Calculated properties

With CCSD(T)//ωB97X-D3(BJ), we obtain for the gas-phase dissociative ionization e⁻ + Si(SiMe3)F3 → Si(SiMe3)F2⁺ + F + 2 e⁻ (remark: not checked against measurements) a thermochemical onset at 0 K of 13.67 eV.
Calculations on a Pbcn Hf0.5Zr0.5O2 (111) slab in vacuum (2 cation layers) (indexing cell: 4.9 × 5.7 × 5.2 Å, cation order: alternating Hf/Zr planes, adsorbates: none) with r2SCAN+rVV10 (remark: the same calculation in HSE06 missed its lab check; it may have no barrier to the lower form; only metastable; the k-mesh can miss a band edge) yield a bulk-referenced IP of the surface with the higher vacuum energy of 7.57 eV and an E_vac − E_VBM(bulk) on the side with the lower vacuum level of 7.35 eV.
With RPBE//rev-vdW-DF2, we obtain for atomic Co adsorbed on Al/Co-terminated CoAl(110) precovered with 2.2 I per nm² (supercell area of 0.91 nm²) (remark: the same calculation in rev-vdW-DF2 missed its lab check on clean surfaces; may include the slab's own magnetism; the program warned about an electronic state) a shift in adsorption energy vs. the clean surface (positive if weaker) of 0.09 eV.
With DFT (PBEsol), we obtain for the band of the Si-O stretch of OH bonded to Si (mixed with the bend of OH bonded to Si; motion of the slab's own bonds; the higher in wavenumber of 2 such; 2 modes per cell) at the reacting site after the step Hf-O-H* + SiMe3(NMe2) → Hf-O-SiMe3* + HNMe2 (earlier: HfCl4 binds at O-H and loses Cl as HCl, then H2O replaces the grafted group's Cl with OH, releasing HCl (three times)) on SiO2(101) (α-cristobalite, 4.9 single silanols/nm²) (1.6 nm² surface cell) (remark: not checked against measurements; another conformer than in r2SCAN+rVV10; a dipole slope is far from the other methods'; the product may have lower forms) an IIR per cell (E ⊥ surface) of 27 km/mol.
With r2SCAN meta-GGA, we obtain for lithium- and yttrium-codoped wurtzite ZnO, with 8.33% and 8.33% of cation sites occupied, respectively (zero stress, one Zn40Li4Y4O48 special quasirandom structure (SQS), single-domain) (remark: not checked against measurements) a piezoelectric constant e33 of 1.61 C/m², a piezoelectric constant e31 of -0.76 C/m², a piezoelectric constant e15 of -0.51 C/m² and an effective thin-film piezoelectric coefficient e31,f of -1.75 C/m².
Calculations on the reaction Ti(N(CH3)2)2Cl2* → Ti(N(CH3)2)2Cl* + Cl* on Al-terminated γ-TiAl(110) precovered with 5.8 C2H5 per nm² (supercell area of 1.37 nm²) with harmonic transition-state theory on r2SCAN+rVV10//rev-vdW-DF2 (remark: the same calculation in rev-vdW-DF2 missed its lab check on clean surfaces' barriers; the surface itself rearranges; the barrier may be too high, as the path starts above the reactants' lowest state; the energy of spin polarization is rev-vdW-DF2's; the program warned about an electronic state; the layer rearranges into a higher form than its reference, and a lower one may exist; may include a further rebuilding of the surface; the slab's lower magnetic state isn't used; may be too fast, as any rise to the separated fragments isn't counted) yield a log10 k_fwd (s⁻¹) at 200 °C of -0.4, a log10 k_fwd (s⁻¹) at 300 °C of 1.6 and a log10 k_fwd (s⁻¹) at 400 °C of 3.0.
Calculations on a 6-layer stack of WSe2 in AbA BcB CaC AbA CaC BcB stacking (stacking notation starts at the bottom, capitals mark anions) with optB86b-vdW (remark: not checked against measurements) yield a cell parameter a (kept at the isolated-layer value) of 3.297 Å, a dipole potential step (upper vacuum relative to lower vacuum) of -50.6 mV and an OOP 2D polarization (positive when pointing up) of -0.448 pC/m.
With PBEsol at r2SCAN's lattice, we obtain for Na_Ga in gallium nitride (GaN) (charge -2, C3v symmetry, local vibrational mode: the highest of 7, mostly of atoms other than the defect's Na, 2-fold degenerate) (remark: may lie within the host's longitudinal optical band) an ω_harm of 762 cm^-1.